First-principles data

* SrBa2Zn2Ga2 [R-3m, No. 166]: PET-OMat-S (machine-learned potential) energy of formation -0.3 eV per atom
* KTlS [P2_1/m, No. 11]: mBEEF energy of formation -0.9 eV per atom
* Pb3Sn3S2Se4 [P-3m1, No. 164]: r2SCAN meta-GGA energy of formation -0.5 eV per atom
* Nb2CN [Pmmn]: WC (remark: doubtful: it includes the strain energy of another functional's geometry) energy of formation -1.0 eV per atom
* CoCd3O4 [Pmmm, No. 47]: DFT (PBEsol) energy of formation -0.8 eV per atom
* Li3Ag2AuAt6 [P31m, No. 157]: r2SCAN meta-GGA energy of formation -0.8 eV per atom
* ScHfZnIn [P4mm]: DFT (PBEsol) energy of formation -0.3 eV per atom
* TaMoCN [P-3m1, No. 164]: DFT-LDA energy of formation -0.8 eV per atom
* RbMgBiCl6 [P312, No. 149]: r²SCAN+rVV10 energy of formation -1.8 eV per atom
* HfSi2 [P6_222, No. 180]: DFT (PBEsol) energy of formation -0.6 eV per atom
* Cd2Sn2S3Te [Amm2]: DFT-LDA (remark: doubtful: it includes the strain energy of another functional's geometry) energy of formation -0.3 eV per atom
* Mo2Ge [P-3m1, No. 164]: MS2 energy of formation 0.1 eV per atom
* MgAgF3 [R-3]: PET-MAD-S 1.6 (machine-learned potential) energy of formation -2.8 eV per atom
* MgAuF4 [P21/c]: DFT (PBEsol) energy of formation -2.1 eV per atom
* Zn2ScAl3O8 [R-3m, No. 166]: r²SCAN+D3(BJ)-ATM energy of formation -3.0 eV per atom
* TiPtAuCu [I-4m2, No. 119]: WC (remark: doubtful: it includes the strain energy of another functional's geometry) energy of formation -0.5 eV per atom